Au₂Ag₃, (0001) thin film, t_film ≈ 12 Å, surface ∥ parent {111}_cubic; r²SCAN; density of states N(E) averaged over approximately EF ± 0.2 eV: 0.285 states/eV per atom
Ni₂ZrGe₂ (space group I4/mmm, tetragonal); BEEF-vdW; density of states N(E) averaged over approximately EF ± 0.2 eV: 0.598 states/eV per atom
ZrPtGe(010) slab (space group Pnma, orthorhombic), 7.9 Å thick layer; r²SCAN+D3(BJ)-ATM; density of states N(E) averaged over approximately EF ± 0.2 eV: 0.628 states/eV per atom
Sc2SbS (space group R-3m); HSE06; density of states N(E) averaged over approximately EF ± 0.2 eV: 0.372 states/eV per atom; mean Fermi velocity ⟨vF⟩: 5.804 10⁵ m/s
Pt₂Ni(001) slab (space group I4₁/amd, tetragonal), 22.8 Å thick layer; PBEsol; density of states N(E) averaged over approximately EF ± 0.2 eV: 1.557 states/eV per atom; DOS spin polarization near EF: -43.41 %; largest local spin magnetic moment μ_spin: 0.805 μB
RhNiCu₄(110) slab (space group P4/mmm, tetragonal), 3.6 Å thick layer; mBEEF (remark: doubtful); density of states N(E) averaged over approximately EF ± 0.2 eV: 0.607 states/eV per atom
Y₃Cu₄Zn₂ (space group C2/m, monoclinic); vdW-DF3-opt2; density of states N(E) averaged over approximately EF ± 0.2 eV: 0.719 states/eV per atom
CaYAuSn (space group F4̄3m, cubic); HISS+SOC; density of states N(E) averaged over approximately EF ± 0.2 eV: 0.280 states/eV per atom; mean Fermi velocity ⟨vF⟩: 5.296 10⁵ m/s
Ti3Rh4Au (space group R-3m); WC; density of states N(E) averaged over approximately EF ± 0.2 eV: 0.749 states/eV per atom
ScCuGa₂ (space group Cmcm, orthorhombic); r²SCAN; density of states N(E) averaged over approximately EF ± 0.2 eV: 0.391 states/eV per atom
RuPt (space group R-3m); LDA; density of states N(E) averaged over approximately EF ± 0.2 eV: 1.416 states/eV per atom; mean Fermi velocity ⟨vF⟩: 4.322 10⁵ m/s
Fe3N2 (space group Pnma), (001) surface, 11.0 Å film; r²SCAN; density of states N(E) averaged over approximately EF ± 0.2 eV: 0.507 states/eV per atom; DOS spin polarization near EF: -38.84 %; largest local spin magnetic moment μ_spin: 3.228 μB
Ca₂MgNi₂(100) slab (space group Immm, orthorhombic), 8.3 Å thick layer; WC; density of states N(E) averaged over approximately EF ± 0.2 eV: 0.587 states/eV per atom
In₆Ga₂Bi(110) slab (space group C2/m, monoclinic), 8.5 Å thick layer; WC; density of states N(E) averaged over approximately EF ± 0.2 eV: 0.404 states/eV per atom
Au4Al (space group I4/m), (100) surface, 10.8 Å film; SCAN+rVV10; density of states N(E) averaged over approximately EF ± 0.2 eV: 0.288 states/eV per atom
Au₃Ag₃In₂(112̄0) slab (space group P3m1, trigonal), 4.4 Å thick layer; HSE06 (remark: doubtful); density of states N(E) averaged over approximately EF ± 0.2 eV: 0.345 states/eV per atom
V₁₀Mo(001) slab (space group C2/m, monoclinic), 5.6 Å thick layer; r²SCAN+SOC; density of states N(E) averaged over approximately EF ± 0.2 eV: 1.303 states/eV per atom
FeAs₄(110) slab (space group C2/m, monoclinic), 10.5 Å thick layer; LDA; density of states N(E) averaged over approximately EF ± 0.2 eV: 0.499 states/eV per atom
Mn₄RhCo₃(100) slab (space group I4/mmm, tetragonal), 10.1 Å thick layer; r²SCAN; density of states N(E) averaged over approximately EF ± 0.2 eV: 0.692 states/eV per atom; DOS spin polarization near EF: 54.21 %; largest local spin magnetic moment μ_spin: 3.792 μB
FeTi₂Si₂(010) slab (space group C2/m, monoclinic), 5.6 Å thick layer; r²SCAN; density of states N(E) averaged over approximately EF ± 0.2 eV: 0.684 states/eV per atom; DOS spin polarization near EF: -6.86 %; largest local spin magnetic moment μ_spin: 2.556 μB
LaPdGeP(100) slab (space group P4/nmm, tetragonal), 6.2 Å thick layer; r²SCAN; density of states N(E) averaged over approximately EF ± 0.2 eV: 0.533 states/eV per atom
Ta8Pd, (100) film, about 10 Å thick; PBEsol; density of states N(E) averaged over approximately EF ± 0.2 eV: 1.093 states/eV per atom
Mg₃Y₃Rh₂Zn(101̄0) slab (space group P6̄2m, hexagonal), 6.4 Å thick layer; HSE06 (remark: doubtful); density of states N(E) averaged over approximately EF ± 0.2 eV: 0.605 states/eV per atom
Pt2ZnSi2 (space group C2/m), (110) surface, 4.1 Å film; optB88-vdW; density of states N(E) averaged over approximately EF ± 0.2 eV: 0.501 states/eV per atom